| formula | system | functional | remark | core-level Hf 4f7/2 binding energy (from the vacuum level of the adsorbate-free surface, calibrated to one measured line) [eV] |
|---|---|---|---|---|
| bare monoclinic HfO2(-111) | surface Hf atom (bonded to 6 O, and to N of the adsorbate; 0.9 Å below the adsorbate-free surface's top heavy atom; one of 3 alike) beside the adsorbed product of the step Ta(NMe2)5 → Ta(NMe2)4* + NMe2*, coverage 0.76 per nm² | r2SCAN ΔSCF on r2SCAN+rVV10 geometries | its lab check passed, but had no case like this; its calibration, in a metal, may not carry over; the product may have lower forms; less sure for a transition metal in a compound | 21.54 |